According to r²SCAN+rVV10//rev-vdW-DF2, Al–CH$_{3}$CH(CH$_{2}$)CH$_{3}$ bond scission in surface-bound Al(CH$_{3}$CH(CH$_{2}$)CH$_{3}$)3, yielding Al(CH$_{3}$CH(CH$_{2}$)CH$_{3}$)2* and CH$_{3}$CH(CH$_{2}$)CH$_{3}$*, on Al/Ni-terminated NiAl(110) with a coadsorbed PF$_{3}$ layer of 1.8 per nm² (in-plane cell area 1.64 nm²) (remark: the same calculation in rev-vdW-DF2 missed its lab check on clean surfaces' barriers; the saddle has no imaginary mode on a rigid slab; the clean surface's value is doubtful) has an energy of the transition state less that on the clean surface, both relative to the gas of -0.12 eV.
At the RPBE level, the substitutionally Ag-doped Σ5 (310)[001] symmetric tilt GB in fcc Cu (one Ag per 0.20 nm² of grain boundary, 0 K tensile test along the boundary normal without Poisson contraction, 40-site bicrystal, smallest width 3.6 Å, boundary separation 12 Å, strain referenced to the pristine bicrystal length, tensile positive) (remark: not fully relaxed) shows a normal stress (at 18% strain) of 8.7 GPa.
At the r²SCAN level, the (Mg$_{B}$ + H$_{i}$) complex in BN (F$\bar{4}$3m, no. 216) (charge -2, atom: B with 1 H at 1.16 Å and 3 N at 1.52 to 1.58 Å, 1.2 Å from the defect) shows a Bader charge of B (ground state) of 2.12 e and a change in the Bader charge of B (from the perfect crystal) of -0.07 e.
At the PBEsol level, the band of the antisymmetric N-C stretch of CH3 bonded to N (mixed with the rock of CH3 bonded to N; the lower in wavenumber of 2 such; one mode per cell) at the reacting site after the step O-H* + SiMe2(NMe2)2 → O-SiMe(NMe2)2* + CH4 on α-cristobalite SiO2(101) with 4.9 single silanols per nm² (1.6 nm² cell) (remark: not checked against measurements; the product may have lower forms) shows an infrared intensity (per cell, field normal to the surface) of 3.3 km/mol.
At the LDA on r²SCAN+rVV10 geometries level, a short-circuited capacitor of tetragonal P4mm KNbO$_{3}$(001) with VN(001) electrodes (16 cation planes thick, ending in NbO2 below and KO above, rock-salt VN strained to fit the film, started as one domain, polarized away from the top interface) (remark: not checked against measurements; sensitive to the k-mesh; carriers spilled into the film in r2SCAN+rVV10, so barriers and fields reflect a pinned band edge, not the interface) shows an out-of-plane electric field in the film (negative if it opposes the polarization) of 0.7 MV/cm.
According to RPBE on rescaled r²SCAN geometries, O migration by the interstitial mechanism in ZrSi2 (Cmcm) (remark: not checked against measurements; an unconverged hop may be higher) has a migration barrier for diffusion within the (010) plane (without zero-point energy) of 0.66 eV and a migration barrier for diffusion within the (010) plane (with zero-point energy from r2SCAN) of 0.64 eV.
According to HSE06 on r²SCAN geometries, a Ga atom (bonded to 4 O; 3.51 Å from the defect) at an O vacancy (charge +2; the missing O was bonded to 4 Zn; nearest metals Zn at 2.3 Å, Zn at 2.4 Å, Zn at 2.4 Å, Zn at 3.3 Å and Zn at 3.4 Å) in InGaZnO$_{4}$ (amorphous) (remark: such values missed their lab check; a learned potential made the glass) has a quadrupole coupling C_Q of ⁷¹Ga of 11.1 MHz.
According to RPBE on r²SCAN geometries, Re_i in amorphous Ti$_{35}$Al$_{15}$N$_{50}$ (inserted into the largest voids, then relaxed, average over sites) (remark: not checked against measurements; a learned potential made the glass) has a solution energy (against bulk Re) of 2.22 eV.
At the r²SCAN+rVV10 level, Ca-substituted ZnS in the layered hexagonal phase, kept flat, with Ca at 4.17% cation-site occupancy (0 GPa, Zn$_{46}$Ca$_{2}$S$_{48}$ quasirandom supercell, single configuration) (remark: not checked against measurements) shows a lattice constant a of 3.964 Å and a lattice constant c of 5.825 Å.
According to r²SCAN+rVV10, ZnO (wurtzite), Sc content 12.5% of cation sites, compensating cation vacancies 6.25% of cation sites (fully relaxed, one Zn$_{39}$Sc$_{6}$O$_{48}$ SQS, uniform switching through the layered hexagonal (P6_3/mmc) structure) (remark: not checked against measurements) has a switching barrier of 42.9 meV per formula unit and an energy of the reversed state relative to the start, with the dopants left in place of 14.2 meV per formula unit.
According to r²SCAN on HSE06 geometries, the Ga$_{Mg}$ defect in periclase (MgO) (charge 0, spin 1/2, about Oh symmetry, nucleus: Mg with 6 O at 2.10 Å, 5.95 Å from the atom with the most spin, mean of 12 alike) (remark: this charge is never the stable one; the isotropic part lacks core polarization) has an isotropic ²⁵Mg hyperfine coupling a of -1.16 MHz and an axial ²⁵Mg hyperfine coupling b (A∥ = a + 2b) of -0.02 MHz.
According to ωB97X-D3(BJ), a reaction intermediate of Rh(CH$_{3}$)$_{3}$F$_{3}$ + Al(CH$_{3}$)$_{3}$ → Rh(CH$_{3}$)$_{4}$F$_{2}$ + Al(CH$_{3}$)$_{2}$F (ligand exchange, gas phase) (doublet, whose only reacting bonds are the old Rh-F and the new Al-F) has a Rh-F distance (bond that the reaction breaks) of 2.22 Å, a Rh-F Mayer bond order (bond that the reaction breaks) of 0.22, a Al-C distance (bond that the reaction breaks) of 5.16 Å, a Al-C Mayer bond order (bond that the reaction breaks) of 0.00, a Rh-C distance (bond that the reaction forms) of 4.33 Å and a Rh-C Mayer bond order (bond that the reaction forms) of 0.02.
According to HSE06 at r²SCAN's lattice, the (Ca$_{Y}$ + H$_{i}$) complex in bixbyite Y$_{2}$O$_{3}$ (charge state 0, C1 symmetry) has a bond length H-O (at the defect) of 0.977 Å and a distance H···O (to the nearest acceptor that the defect's H faces) of 1.994 Å.
At the r²SCAN level, the (C$_{i}$ + O$_{i}$) complex in 4H-SiC (P6$_{3}$mc, no. 186) (μ$_{tot}$(q = -1) = 1 μB, μ$_{tot}$(q = -2) = 0 μB) (remark: such values missed their lab check) shows an emission width at 0 K (hole capture at charge -2) of 0.34 eV.
At the transition-state theory with Eckart tunneling on r²SCAN-D4//ωB97X-D3(BJ) level, the gas-phase formation of MoO$_{2}$(PH$_{2}$)Cl and HCl from MoO$_{2}$Cl$_{2}$ and PH$_{3}$ by protonolysis (remark: the same calculation in ωB97M-V missed its lab check on rates) shows a log10 of the rate constant in cm³ molecule⁻¹ s⁻¹ (100 °C, high-pressure limit) of -28.7, a log10 of the rate constant in cm³ molecule⁻¹ s⁻¹ (200 °C, high-pressure limit) of -25.4, a log10 of the rate constant in cm³ molecule⁻¹ s⁻¹ (300 °C, high-pressure limit) of -23.2 and a log10 of the rate constant in cm³ molecule⁻¹ s⁻¹ (400 °C, high-pressure limit) of -21.6.
At the B3LYP-D4/C-PCM level, the cleavage of the Ge–O bond by H$_{3}$PO$_{4}$ in water for the Ge(OH)$_{2}$F-OSiH$_{3}$ cluster model of oxidized SiGe (associative pathway, 3 additional explicit waters, etchant concentration 1 mol/L) (remark: this method missed its lab check) shows a Gibbs energy rise at 25 °C (between the two points that set ωB97M-V's barrier) of 48.4 kJ/mol.
At the LAK on r²SCAN geometries level, an O atom (bonded to 3 In; to 4 In without the defect; 3.06 Å from the defect) at interstitial H (charge -1; as a hydroxyl; nearest metals In at 2.6 Å, In at 2.6 Å, In at 2.7 Å, In at 2.7 Å and In at 3.1 Å) in amorphous In-Ga-O with In:Ga = 3:1 (remark: such values missed their lab check; a learned potential made the glass; metals trap two of the electrons, and in HSE06 such forms are almost never as stable as charge +1; includes a lasting rearrangement of the glass) shows a quadrupole coupling C_Q of ¹⁷O of 4.83 MHz.
According to r²SCAN+rVV10, the reaction Si-Si + H2S → Si-SH + H-Si of one molecule with one Si-Si bond in a-Si:H supercell of composition H$_{12}$Si$_{108}$ (hydrogen atomic fraction 10%) (at one 2.36 Å bond picked as typical, with the attacked Si bonded to 4 Si, and the leaving Si to 4 Si at angles of 88°, 102° and 111° to the bond, before the molecule comes) (remark: a learned potential made the glass) has a Bader charge of the attacked Si of 0.00 e and a Bader charge of the leaving Si of 0.04 e.
According to r²SCAN, an extra Rh atom in OSG (SiCOH) in which one quarter of the bridges are CH$_{2}$ (q = +1, average of the lowest-energy sites of the cells) (remark: the glass is a bond-switching model) has a Bader charge of Rh of 0.49 e and a net spin moment of 1.3 μB.
At the RPBE//rev-vdW-DF2 level, SiH$_{3}$N(CH$_{3}$)$_{2}$* → N(CH$_{3}$)$_{2}$* + SiH$_{3}$* on Cl-precovered, Si-terminated TaSi$_{2}$(10$\bar{1}$2) (7.9 Cl/nm²) (in-plane cell area 1.53 nm²) (remark: the layer has a lower arrangement that the search missed; the surface itself rearranges; the layer rearranges into a higher form than its reference, and a lower one may exist; may include a further rebuilding of the surface) shows an energy of the transition state less that on the clean surface, both relative to the gas of 1.93 eV.
According to binary-encounter-Bethe (BEB) theory on G0W0 levels//ωB97X-D3(BJ), gaseous As(OH)(OiPr)2 (name: hydroxydiisopropoxyarsine) (remark: this method missed its lab check) has a peak total electron-impact ionization cross section of 26.2 Å².
According to rev-vdW-DF2, Ni(CH$_{2}$CHCH$_{2}$)* → Ni(CH$_{2}$CHCH)* + H* on the Al-terminated Ni$_{2}$Al$_{3}$(10$\bar{1}$1) surface (remark: this method missed its lab check) has an activation barrier from the adsorbed reactant of 1.01 eV.
At the r²SCAN level, Os on In's site in bixbyite In2O3 (Ia-3) (on the In site with 6 O neighbours at a mean 2.19 Å, net spin 2 μB at charge +3 and 3 μB at charge +2, in a metastable form at charge +2) shows a mass-weighted displacement ΔQ between the charge states (+3/+2) of 2.30 amu^½ Å and a largest displacement of an atom between the charge states (+3/+2) of 0.13 Å.
At the rev-vdW-DF2 level, an ordered monolayer of the sulfonic acid C4H10O3S (R-SO3H → RSO3* + H*, R = butyl, H* on a surface anion) on bare AlN(10-10) (4.32 molecules per nm², 2 per cell) (remark: this kind of calculation missed its lab check) shows a monolayer thickness (from the uncoated surface's top atom to the molecules', not counting H) of 7.2 Å.
At the LDA on PBEsol geometries level, randomly placed Ag atoms on Al sites in CuAl2 (I4/mcm) (2.9 per 100 lattice sites, or 4% of the Al sites) shows a density of states at the Fermi level of 0.35 states/(eV atom).
At the PBE0-D3(BJ)//ωB97X-D3(BJ) level, the reactant complex of the gas-phase protolysis PtCl2(CO)2 + CH3C(O)OH → Pt(CH3C(O)O)Cl(CO)2 + HCl (singlet) (remark: not checked against measurements) shows an enthalpy at 298 K relative to the separated reactants of -36.9 kJ/mol.
According to optB88-vdW//rev-vdW-DF2, the dissociation of adsorbed WCl$_{5}$ into adsorbed WCl$_{4}$ and Cl on W-covered, Si-terminated tetragonal WSi$_{2}$(112) (18.5 W nm⁻²) (in-plane cell area 1.24 nm²) (remark: the same calculation in rev-vdW-DF2 missed its lab check on clean surfaces' barriers; an adsorbed state may be short-lived; it may split as it lands; the layer is metastable; the saddle is mainly another motion than the bond's breaking; further bonds break past the saddle) has an activation barrier from the adsorbed reactant of 0.09 eV.
At the LC-ωPBE-D3(BJ)/SMD//B3LYP-D4 with no outer waters and a literature proton hydration energy level, the equilibrium between [Bi(C$_{6}$H$_{5}$N$_{3}$)(H$_{2}$O)$_{8}$]³⁺ and [Bi(C$_{6}$H$_{5}$N$_{3}$)(OH)(H$_{2}$O)$_{6}$]²⁺ + H$_{2}$O + H⁺ in water (ligand, in any protonation state: benzotriazole) (remark: the same calculation in ωB97M-V/SMD missed its lab check; the method's mean absolute error on like measurements is 4.1 log units) shows a pKa at 25 °C of 1.3.
At the DD-RSH-CAM level, the Rh$_{Al}$ defect in ordered Ga$_{0.75}$Al$_{0.25}$P (P$\bar{4}$3m, no. 215) (chemically ordered alloy) shows a distance from the Rh atom to its nearest neighbour, P (charge -2) of 2.30 Å and a displacement of the Rh atom from the lattice site (charge -2) of 0.20 Å.
According to PBE0-D3(BJ)/SMD//B3LYP-D4 with no outer waters, the aqueous conversion of [Cu(C10H8N2)(H2O)4]²⁺ (octahedral, doublet, ligand bound by 2 ring N) to [Cu(C10H8N2)(H2O)2]²⁺ (square planar, doublet, ligand bound by 2 ring N) (balanced by liquid water; ligand, in any protonation state: 2,2′-bipyridine) (remark: not checked against measurements) has a standard Gibbs energy change at 25 °C of 16.2 kJ/mol.
At the r²SCAN+rVV10 level, the reaction AlMe3 → AlMe2* + Me* (dissociative adsorption) on bare Ge(100), with buckled dimers (p(2×2)) (1.28 nm² cell) shows a length of the new Al-Ge bond in the product of 2.46 Å and a length of the new C-Ge bond in the product of 1.97 Å.
According to r²SCAN on r²SCAN+rVV10 geometries, a Hf atom (in ClHf; bonded to Cl, and to 4 O of the surface) of the adsorbed product of the step O-H* + (O)2HfCl2* → (O)3HfCl* + HCl (earlier: HfCl4 binds at O-H and loses Cl as HCl, then the grafted group loses Cl as HCl to another O-H) on hydroxylated monoclinic HfO$_{2}$ (001) facet with 7.6 μ-OH groups per nm² (θ = 0.95 nm⁻²) (remark: the product may have lower forms) has a Bader charge of Hf (ground state) of 2.49 e, a Bader charge of Hf (with the core hole, counting its charge) of 2.60 e and an adsorbate's gain of Bader electrons with the core hole (which overstates the charge transfer) of 0.65.